Calculated properties

Al20Si4P15 (Pmma, orthorhombic) was studied in DFT (r2SCAN), where its formation enthalpy equals -0.5 eV atom⁻¹.
Within r²SCAN+U+rVV10, AlGaNiO4 (P4_122, tetragonal) is found to have a mean atomic volume of 10 Å^3/atom.